Computed values

r2SCAN+D3(BJ) predicts that USeO5 (P21/m) has a calculated band gap of 2.3 eV.

DFT (PBEsol) predicts that Mg3SeS2 (Pm, no. 6) has a formation energy of -1.3 eV/atom.

HSEsol gives ordered KIn0.5Ga0.5S2 (Pc, no. 7) (remark: doubtful: it includes the strain energy of another functional's geometry) an energy of mixing from KInS2 and KGaS2 in the Pna21 structure of 0.645 meV/atom.

DFT (r2SCAN) predicts that the (100) surface of BaIn2Te4 (I422, no. 97) (8.5 Å thin film) has an ionization energy of 5.8 eV.

DFT (PBEsol) predicts that Sr2Ca3Pd2 (P-1, no. 2) has a density of states within about 0.4 eV of the Fermi level of 0.552 states/eV per atom.

vdW-DF-cx gives Sn2PtSe5S (Cm, no. 8) (remark: doubtful: it includes the strain energy of another functional's geometry) a formation energy of -0.4 eV/atom.

DFT (PBEsol) predicts that ReW2Ni12 (I4/m, no. 87) has a bulk modulus of 269 GPa.

sX-LDA gives CdZnSi2As4 (I-4) a calculated band gap of 1.6 eV.

PET-MAD-S 1.6 (machine-learned potential) predicts that the (010) surface of MgCd3Te4 (Cm) (9.2 Å film) has a surface energy of 0.3 J/m2.

r2SCAN+D3(BJ) gives Re substituting for W (next to 1 S and 5 Se) in TaW3S3Se5 (P1) (1 in 6) a lattice constant a of 3.279 Å, a lattice constant b of 5.681 Å, a lattice constant c of 12.93 Å, a mean distance from the doped site to its 6 nearest neighbours of 2.496 Å and a change in volume per atom of -2.159 %.

DFT (PBEsol) gives a neutral Sb-on-Bi antisite in Y4Sb3Bi (Pm-3m, no. 221) (32-atom supercell, elemental reference states) a formation energy of -0.5 eV.

DFT (r2SCAN) predicts that Sc2SiGeO7 (P21) has a mean distance from Si to its 4 nearest neighbours of 1.633 Å and a mean distance from Ge to its 4 nearest neighbours of 1.739 Å.

DFT (PBEsol) gives SrCaMgP2 (Cmc2_1, no. 36) a hole mass (harmonic mean over directions) of 0.433 m_e, a shear modulus (Hill average) of 31.97 GPa, a Young's modulus (Hill average) of 78.55 GPa, a Poisson's ratio (Hill average) of 0.228, a longitudinal speed of sound in a polycrystal of 5.567 km/s and a transverse speed of sound in a polycrystal of 3.303 km/s.

hybrid DFT (HSE06) predicts that an I-on-Se substitution (site 4 of 6) in CaAsSe3 (P1, no. 1) (1 in every 18 substituted) has a calculated gap between filled and empty levels of 0.000 eV.

HISS predicts that Sr6Au9Ag3Al10Cd2 (P2, no. 3) (near pair) (remark: doubtful: it includes the strain energy of another functional's geometry) has an interaction energy of the pair (negative for attraction) of 0.077 eV.

DFT-LDA gives Ga substituting for Mg (site 2 of 2) in beta-MgMoO4 (C2/m) (12.5% Ga) a net spin moment of the cell of 1 μB and a largest spin moment on one atom of 0.506 μB.

DFT (r2SCAN) gives the (10-11) surface of AlB2-type HfB2 (P6/mmm) (6.4 Å film) a work function of 4.1 eV. Experimentally, HfB2 (P6/mmm) has a work function of 3.85 eV.

DFT (r2SCAN) predicts that FePd3 (P6_3/mmc, no. 194) has a density of states within about 0.4 eV of the Fermi level of 0.652 states/eV per atom, a spin polarisation near the Fermi level of -40.09 % and a largest spin moment on one atom of 3.568 μB. When FePd3 (Pm-3m) is measured, the ordered moment is 2.86 μB (for Fe, ordered alloy, neutron diffraction).

hybrid DFT (HSE06) predicts that a Si-on-P substitution in LiMnPO5 (P-1, no. 2) (1 in every 4 substituted) has a calculated widest gap near the Fermi level of 2.346 eV, a calculated gap between filled and empty levels of 2.346 eV, a net spin moment of the cell of 1 μB and a largest spin moment on one atom of 2.600 μB.

BEEF-vdW gives a neutral native Zn interstitial in LaAg9Zn3 (P-1, no. 2) (26-atom supercell) a density of states within about 0.4 eV of the Fermi level of 0.384 states/eV per atom.

M08-SO gives a neutral Se-site vacancy (site 2 of 5) in CdZn5SSe5 (Cm, no. 8) (36-atom supercell) (remark: doubtful: the step to a band edge, which was taken from another method's bands, may not hold here) a calculated widest gap near the Fermi level of 4.329 eV and a calculated gap between filled and empty levels of 4.329 eV.

DFT (PBEsol) gives Zr3ZnIn2 (P4/mmm) a volume of 20 Å³/atom.

SOGGA gives a Se-on-O substitution in O1-nickel(IV) oxide (P-3m1, no. 164) (1 in every 18 substituted) a calculated widest gap near the Fermi level of 0.381 eV and a calculated gap between filled and empty levels of 0.381 eV.

DFT (PBEsol) predicts that C4N2H12Br (P2_1/c, no. 14) has a bulk modulus of 10 GPa.

r2SCAN+D3(BJ)-ATM+SOC gives Se substituting for Te (site 3 of 5) in MgHg3ZnTe5 (Cm) (1 in 15) (remark: doubtful: it includes the strain energy of another functional's geometry) a substitution energy of -0.1 eV.

DFT (PBEsol) gives V2RhC (P63/mmc) a volume of 11 Å³/atom.

DFT (PBEsol) gives the (001) surface of MgRh4Ge6 (I-42m, no. 121) (4.5 Å thin film) a calculated band gap of 0.0 eV.

DFT (PBEsol) gives RuRh2Co (P4/mmm, no. 123) a density of states within about 0.4 eV of the Fermi level of 1.207 states/eV per atom, a spin polarisation near the Fermi level of -17.85 % and a largest spin moment on one atom of 1.665 μB.

M06-2X gives a Ca-on-Ba substitution in barium yttrium oxide (Fd-3m, no. 227) (1 in every 8 substituted) a calculated widest gap near the Fermi level of 7.259 eV and a calculated gap between filled and empty levels of 7.259 eV.

DFT (r2SCAN) gives a neutral Ir-on-vanadium antisite (site 2 of 5) in V14MoIr (P4/mmm, no. 123) (32-atom supercell) a mean outward shift of the defect site's first shell of neighbours of 0.018 Å and a largest shift of a host atom of 0.019 Å.

hybrid DFT (HSE06) predicts that an Au-on-Nb substitution in C15 NbCr2 (1 in every 8 substituted) (remark: doubtful: it includes the strain energy of another functional's geometry) has a substitution energy of 0.6 eV.

DFT (PBEsol) gives the (110) surface of TiTa2NbC4 (P4mm, no. 99) (11.0 Å thin film) a surface energy of 1.9 J/m2.